Calculated properties

crystal & case & theory & remark & segregation energy relative to a substitutional site in bulk Rh (negative = favorable segregation) [eV] \\
\hline
Ti solute atom at the [001] symmetric tilt Σ5 (210) grain boundary in face-centred cubic Rh & substitutional at a Rh site 1.8 Å from the GB plane, one solute per 0.81 nm² & DFT-r2SCAN & this method missed its lab check & -0.01 \\